Calculated properties

formula, case, functional, remark, result
AlH2I* → AlHI* + H* on Al/Cu-terminated η2-CuAl(001) (axes b < c < a), -, harmonic transition-state theory on RPBE//rev-vdW-DF2, "a lower path, on which other bonds change too, may exist; the barrier may be too low, as DFT didn't follow the whole path", log10(kf/s⁻¹) at 200 °C 3.8; log10(kf/s⁻¹) at 300 °C 5.4; log10(kf/s⁻¹) at 400 °C 6.6; base-10 logarithm of the per-site reverse rate constant in s⁻¹ at 300 °C and unit coverages 7.2; log10 of the fraction of gas-phase collisions with the surface that lead to reaction at 300 °C 0.0
OH-terminated α-cristobalite SiO2(101) with 4.9 OH nm⁻² as single silanols, "reaction O-As(NMe2)2* + H2O → O-As(NMe2)(OH)* + HNMe2 (co-reactant's ligand exchange; following O-H* + As(NMe2)3 → O-As(NMe2)2* + HNMe2; the grafted As is bonded to one O of the surface), periodic cell with a 1.63 nm² cross section", RPBE//r2SCAN+rVV10, not checked against measurements, "E_ads before reaction (negative = bound) -0.35 eV; net energy change from isolated reactants to isolated products -0.34 eV; E_rxn at the preferred site among those considered (non-interacting reactants to non-interacting products) -0.45 eV; ΔE (separated reactants → adsorbed products, before desorption) 0.94 eV"